Computed values

Sn2YLuBaSe [No. 59], wavelength: 633, thickness: 10 by r2SCAN+rVV10, for the best-conducting or the mean polarisation (remark: above a zero of ε1 at 1.23 eV that is too damped to count) → energy of the lowest plasmon for the best-conducting or the mean polarisation 12.44 eV